Calculated properties

1. Al4P3As (space group Amm2), neutral vacancy on the As sublattice (V_As), (001) biaxial strain ε = -1%, 32-atom cell, relative to the pure elements: PBE E_form 3.61 eV
2. Pt4S4TeSe3, Ga-for-Pt substitution (Ga_Pt) (next to 3 S and 3 Se) in a sheet, 8.33% Ga substitution: PBE computed maximum gap around the Fermi energy 1.204 eV, computed HOMO-LUMO energy gap ΔE_HL 0.000 eV
3. Si2Ge3C3 (space group R3m): PET-OMat-S (machine-learned potential) atomic volume 14.0 Å³/atom
4. Sc2TaNbO8 (space group P2), neutral Sc vacancy (site 2 of 2), 24-atom cell, from the pure elements: PBE E_form 13.97 eV
5. rutile GeO2, Hf-for-Ge substitution (Hf_Ge), 1-in-8 replacement: HSE06@PBE computed maximum gap around the Fermi energy 3.505 eV, computed HOMO-LUMO energy gap ΔE_HL 3.505 eV; vs experimental value: undoped GeO2 (rutile, P42/mnm): band gap 4.68 eV
6. (101) ThCr2Si2-type Co2BaAs2 surface (space group I4/mmm), 3.8 Å thick film: PBE electron work function 4.14 eV
7. monoclinic HfO2 (space group P21/c), (001) surface, 10.3 Å film: HSE06@PBE EA 2.76 eV; vs experimental value: HfO2 (phase not stated): electron affinity 2.5 eV
8. CuPt-ordered AlInP2: PBE computed VBM–CBM gap 1.40 eV; vs experimental value: Al0.5In0.5P (alloy, F-43m): smallest direct gap 2.61 eV (film, 6e+17 carriers per cm³, p-type cladding layer in laser structure, photoreflectance)
9. FeCo, (110) surface slab, thickness ≈ 8 Å: LDA electron work function 4.43 eV
10. PdPtTe2S2 (space group Pm), neutral antisite S on the Te sublattice (S_Te) (9-fold site), 24-atom supercell: PBE+D3(BJ) average outward movement of the atoms coordinating the defect site 0.012 Å, largest displacement of a host atom 0.165 Å
11. (11-20) WTaN2 surface (space group P3m1), 6.1 Å thick film: r²SCAN EA 3.80 eV
12. HgPBr (space group Cm), sheet, 3 layers: PBE+D3(BJ) average nearest-neighbor distance 2.384 Å, thickness between the outermost atoms 12.81 Å, average interlayer spacing 5.144 Å
13. SrLaAlO4 (space group I4mm): vdW-DF-C09 computed maximum gap around the Fermi energy 3.081 eV, computed HOMO-LUMO energy gap ΔE_HL 3.081 eV
14. (11-20) AlGa2Sb3 surface (space group P3m1), 6.6 Å thick film: PBE average nearest-neighbor distance 2.688 Å, slab thickness between the outermost nuclei 4.930 Å, closest atom–atom distance 2.675 Å
15. AlCu (space group R-3m): PBEsol computed VBM–CBM gap 0.00 eV; vs experimental value: AlCu (C2/m): band gap 0 eV (metallic, no gap)
16. Hf3ZrC2N2 (space group Pmm2), O substituting for N (next to 6 Hf), 12.5% O: r²SCAN DOS near E_F (about ±0.4 eV) 0.218 states/eV per atom
17. CdCaO2 (space group P4/mmm): PBEsol lattice parameter a 3.352 Å, c lattice constant 4.728 Å
18. CdGeI4 (space group Pm), ultrathin sheet, layer number N = 1: MACE-MPA-0+D3(BJ) (machine-learned potential) formation enthalpy -0.72 eV atom⁻¹
19. BN (space group P-6m2), ultrathin sheet, N = 3 layers: r2SCAN+rVV10 VBM depth below vacuum 6.01 eV
20. LiNaGe2Si2N6 (space group Cm), C-for-N substitution (C_N) (next to 2 Ge), 5.56% C substitution: PBE+D3 computed maximum gap around the Fermi energy 2.168 eV, computed HOMO-LUMO energy gap ΔE_HL 0.988 eV
21. (11-20) Cd2SSe surface (space group P3m1), 8.6 Å thick film: PBE specific surface energy 0.26 J/m^2
22. Al3GaIn2P6 (space group Cm): GFN1-xTB (tight binding) VRH shear modulus G 32.81 GPa, Hill-averaged Young's modulus 85.07 GPa, maximum zone-centre phonon frequency ω_max of the modelled cell 376.1 cm-1, mixing energy relative to GaAlP2 and InAlP2 in the R3m structure -36.35 meV atom⁻¹, ν_VRH 0.297, H_V (empirical estimate) 4.954 GPa
23. InSc2Y2N5 (space group I4/mmm): rSCAN computed maximum gap around the Fermi energy 0.689 eV, computed HOMO-LUMO energy gap ΔE_HL 0.689 eV
24. (10-10) NiAs-type CrTe surface, 10.5 Å thick film: PBEsol magnetic moment 1.86 μB per atom